Simulation summary

formula & system & functional & remark & result \\
\hline
α-cristobalite SiO$_2$(101) surface with 4.9 single silanol groups per nm² & band of the rock of CH3 bonded to Si (mixed with the antisymmetric Si-C stretch of CH3 bonded to Si; the 3rd highest in wavenumber of 3 such; one mode per cell) at the reacting site before the step O-SiMe3* + BCl3 → O-BCl2* + SiMe3Cl (earlier: SiMe3(NMe2) binds at O-H and loses NMe2 as HNMe2), 1.6 nm² surface cell & r²SCAN+rVV10 & such values missed their lab check in r2SCAN+rVV10 & harmonic wavenumber 694 cm-1; harmonic wavenumber with D in place of H 558 cm-1 \\
β-Si3N4(0001) with 6.0 NH2 and 6.0 NH per nm² & band of the antisymmetric N-H stretch of weakly hydrogen-bonded NH2 bonded to Si (one mode per cell) at the reacting site before the step N-H* + SiHCl3 → N-SiHCl2* + HCl, 1.5 nm² cell & r²SCAN+rVV10 & such values missed their lab check in r2SCAN+rVV10 & harmonic wavenumber 3601 cm-1; harmonic wavenumber with D in place of H 2654 cm-1 \\
adsorbate-free Si(001)-(2x1) & band of the Si-Si stretch of SiH bonded to two Cl and Si (mixed with the symmetric Si-Cl stretch of Cl bonded to Si; motion of the slab's own bonds; one mode per cell) at the reacting site after the step SiH2Cl2(g) → SiHCl2* + H* (at the two atoms of one dimer (bare Si and bare Si)), 2.4 nm² surface cell & PBEsol & the product may have lower forms & harmonic wavenumber 437 cm-1 \\
aluminum nitride (AlN) & titanium substitutional on aluminum neighboring hydrogen in an interstitial position, charge -1, Cs symmetry, local vibrational mode: the 2nd highest of 3 & RPBE at r²SCAN's lattice & - & harmonic wavenumber 1513 cm-1 \\
clean Mo(110) surface & gain peak (mostly the Si-H stretch of SiH bonded to three Mo) in the infrared difference spectrum (after less before, reacting groups only, field normal to the surface, 20 cm-1 line width) of the step SiH3(NiPr2) → SiH3* + NiPr2*, 1.1 nm² surface cell & r²SCAN+rVV10 & such values missed their lab check in r2SCAN+rVV10; the product may have lower forms & harmonic wavenumber 2167 cm-1 \\
hydroxylated α-Al2O3(0001), with 15.3 bridging OH per nm² & band of the umbrella of CH3 bonded to C (one mode per cell) at the reacting site after the step O-SiMe3* + ZnEt2 → O-ZnEt* + SiMe3Et (earlier: SiMe3(NMe2) binds at O-H and loses NMe2 as HNMe2), 1.4 nm² cell & PBEsol & such values missed their lab check in r2SCAN+rVV10; another conformer than in r2SCAN+rVV10; the product may have lower forms & harmonic wavenumber 1328 cm-1 \\